Task: estimate the DFT-PBEsol result for PbGeO4 (space group P21/c) (remark: doubtful: the cell and its end members may not have kept one structure).
Answer: ΔH$_{mix}$ relative to PbO$_{2}$ (Pa$\bar{3}$) and GeO$_{2}$ (Pa$\bar{3}$) -0.728 meV atom⁻¹